Simulation summary

Y2NCl3 (space group Pbcn) was studied in r²SCAN, where its max. phonon frequency equals 636 cm^-1, its ⟨ω_ph⟩ equals 218 cm^-1, its θ_D (from mean phonon frequency) equals 419 K, its widest phononic band gap equals 89 cm^-1, its vibrational zero-point energy equals 40.6 meV/atom and its isochoric specific heat capacity (298 K) equals 0.447 J/g·K. RuAlSr₄O₈ (space group Cmmm, no. 65) was studied in r²SCAN, where its max. phonon frequency equals 795 cm^-1, its ⟨ω_ph⟩ equals 318 cm^-1, its θ_D (from mean phonon frequency) equals 610 K, its widest phononic band gap equals 0 cm^-1, its vibrational zero-point energy equals 59.2 meV/atom and its isochoric specific heat capacity (298 K) equals 0.463 J/g·K. Within r2SCAN+U, MnNiF₆ (space group R-3, no. 148) is found to have a max. phonon frequency of 710 cm^-1, a frequency of the highest longitudinal optical (LO) mode at the Γ point of 707 cm^-1, a ⟨ω_ph⟩ of 327 cm^-1, a θ_D (from mean phonon frequency) of 628 K, a widest phononic band gap of 110 cm^-1 and a vibrational zero-point energy of 60.9 meV/atom. GaMg₂CuSe₄ (space group I-42m, no. 121) was studied in r²SCAN, where its max. phonon frequency equals 342 cm^-1, its frequency of the highest longitudinal optical (LO) mode at the Γ point equals 342 cm^-1, its ⟨ω_ph⟩ equals 172 cm^-1, its θ_D (from mean phonon frequency) equals 331 K, its widest phononic band gap equals 32 cm^-1 and its vibrational zero-point energy equals 32.1 meV/atom. Within r²SCAN, BiCaO₃ (space group R3, no. 146) is found to have a max. phonon frequency of 574 cm^-1, a frequency of the highest longitudinal optical (LO) mode at the Γ point of 566 cm^-1, a ⟨ω_ph⟩ of 277 cm^-1, a θ_D (from mean phonon frequency) of 532 K, a widest phononic band gap of 29 cm^-1 and a vibrational zero-point energy of 51.6 meV/atom. Within r²SCAN, YBiP₂O₈ (space group I-4m2, no. 119) is found to have a max. phonon frequency of 1167 cm^-1, a frequency of the highest longitudinal optical (LO) mode at the Γ point of 1167 cm^-1, a ⟨ω_ph⟩ of 460 cm^-1, a θ_D (from mean phonon frequency) of 882 K, a widest phononic band gap of 298 cm^-1 and a vibrational zero-point energy of 85.5 meV/atom. Within r2SCAN+U, NbMnBa₂O₆ (space group C2/c, no. 15) is found to have a max. phonon frequency of 776 cm^-1, a ⟨ω_ph⟩ of 305 cm^-1, a θ_D (from mean phonon frequency) of 585 K, a widest phononic band gap of 49 cm^-1, a vibrational zero-point energy of 56.7 meV/atom and an isochoric specific heat capacity (298 K) of 0.393 J/g·K. beta-Y2Si2O7 (space group C2/m) was studied in r²SCAN, where its max. phonon frequency equals 1146 cm^-1, its frequency of the highest longitudinal optical (LO) mode at the Γ point equals 1146 cm^-1, its ⟨ω_ph⟩ equals 451 cm^-1, its θ_D (from mean phonon frequency) equals 865 K, its widest phononic band gap equals 162 cm^-1 and its vibrational zero-point energy equals 83.9 meV/atom. Within r²SCAN, Nb₃Bi₂S₆ (space group P6₃/mcm, no. 193) is found to have a max. phonon frequency of 426 cm^-1, a ⟨ω_ph⟩ of 229 cm^-1, a θ_D (from mean phonon frequency) of 440 K, a widest phononic band gap of 55 cm^-1, a vibrational zero-point energy of 42.6 meV/atom and an isochoric specific heat capacity (298 K) of 0.273 J/g·K. Within r²SCAN, Ir₂SrP₂ (space group P3₂21, no. 154) is found to have a max. phonon frequency of 510 cm^-1, a ⟨ω_ph⟩ of 223 cm^-1, a θ_D (from mean phonon frequency) of 427 K, a widest phononic band gap of 103 cm^-1, a vibrational zero-point energy of 41.4 meV/atom and an isochoric specific heat capacity (298 K) of 0.207 J/g·K. Within r²SCAN, Yb3P6O6N8 (space group P-3) is found to have a max. phonon frequency of 1265 cm^-1, a frequency of the highest longitudinal optical (LO) mode at the Γ point of 1265 cm^-1, a ⟨ω_ph⟩ of 526 cm^-1, a θ_D (from mean phonon frequency) of 1010 K, a widest phononic band gap of 38 cm^-1 and a vibrational zero-point energy of 97.9 meV/atom. CuCaSeF (space group P4/nmm, no. 129) was studied in r²SCAN, where its max. phonon frequency equals 431 cm^-1, its frequency of the highest longitudinal optical (LO) mode at the Γ point equals 431 cm^-1, its ⟨ω_ph⟩ equals 174 cm^-1, its θ_D (from mean phonon frequency) equals 334 K, its widest phononic band gap equals 0 cm^-1 and its vibrational zero-point energy equals 32.4 meV/atom. Within r²SCAN, KGdCO₃F₂ (space group Fddd, no. 70) is found to have a max. phonon frequency of 1528 cm^-1 and a frequency of the highest longitudinal optical (LO) mode at the Γ point of 1528 cm^-1. Dy₂O₆S (space group C2/c, no. 15) was studied in r²SCAN, where its max. phonon frequency equals 1240 cm^-1, its frequency of the highest longitudinal optical (LO) mode at the Γ point equals 1240 cm^-1, its ⟨ω_ph⟩ equals 438 cm^-1, its θ_D (from mean phonon frequency) equals 841 K, its widest phononic band gap equals 325 cm^-1 and its vibrational zero-point energy equals 81.5 meV/atom. AgPF₆ (space group R-3, no. 148) was studied in r²SCAN, where its max. phonon frequency equals 912 cm^-1 and its frequency of the highest longitudinal optical (LO) mode at the Γ point equals 911 cm^-1. HgZn3S4 (space group Pmn21) was studied in r²SCAN, where its max. phonon frequency equals 340 cm^-1, its frequency of the highest longitudinal optical (LO) mode at the Γ point equals 340 cm^-1, its ⟨ω_ph⟩ equals 196 cm^-1, its θ_D (from mean phonon frequency) equals 376 K, its widest phononic band gap equals 58 cm^-1 and its vibrational zero-point energy equals 36.4 meV/atom.